Simulation summary

When Y2ScHf3Ir6 [Immm] is calculated with r2SCAN+SOC, the calculated VBM–CBM gap is 0.00 eV.
We ran r2SCAN+rVV10 on NbWTa₂Te₈ [Pmm2, no. 25] (cell parameters taken from NbWRe₂Te₈) and found that its calculated VBM–CBM gap is 0.00 eV.
We ran HSE12s on TiNi₆Ga [P4/mmm, no. 123] (applied [100]–[001] shear of +5.4%) and found that its calculated VBM–CBM gap is 0.00 eV.
When Ga4Al3InAs6Sb2 [Cm] is calculated with HSE06, the calculated VBM–CBM gap is 0.96 eV.
We ran HSE06 on KCdCrBr₆ [P312, no. 149] (ε_biax = -0.5% in the (0001) plane) and found that its calculated VBM–CBM gap is 3.19 eV.
We ran B3LYP on Ba2TiSnO6 [Fm-3m] (-1.5% biaxial strain in the (001) plane) and found that its calculated VBM–CBM gap is 5.07 eV.
We ran PBEsol on CuNb13O33 [C2/m] (+4.5% biaxial strain in the (100) plane, other dimensions held) and found that its calculated VBM–CBM gap is 0.89 eV.
We ran LDA on Ti6NbAl5 [P2/m] (+3% shear strain between [100] and [010]) and found that its calculated VBM–CBM gap is 0.00 eV.
We ran LMBJ on C₄H₁₂Al₂B₁₂Cl₁₂ [P2₁/c, no. 14] (3 GPa) and found that its calculated VBM–CBM gap is 4.09 eV.
We ran rev-vdW-DF2 on Sn2SSe3 [P3m1] and found that its calculated VBM–CBM gap is 0.00 eV.
We ran HSE06 on Ti₂Mo₂Se₃Te₅ [Cm, no. 8] (8 GPa) and found that its calculated VBM–CBM gap is 0.00 eV.
When Ba₂PtO₂F₂ [I4/mmm, no. 139] is calculated with AM05+U, the calculated VBM–CBM gap is 0.00 eV.